First-principles data

Formula; Symmetry; Case; Functional; Result
YZr3N4; Pm-3m; (100) surface; BEEF-vdW, on RPBE's structures; adsorption energy of O by BEEF-vdW -1.51 eV
C1 N1 Ta4(100); C2/m; slab: large; BEEF-vdW, on RPBE's structures; adsorption energy of O by BEEF-vdW -2.61 eV
Dy2 Ge3 Pt9(100); C2/c; -; BEEF-vdW, on RPBE's structures; "adsorption energy of O by BEEF-vdW 0.22 eV; adsorption energy of CO by BEEF-vdW -1.73 eV; adsorption energy of O less that of CO by BEEF-vdW 1.95 eV"
Pd1 Te1(0001); R-3m; -; BEEF-vdW, on RPBE's structures; "adsorption energy of O by BEEF-vdW 1.68 eV; adsorption energy of OOH by BEEF-vdW 3.89 eV; adsorption energy of O less that of OOH by BEEF-vdW -2.21 eV"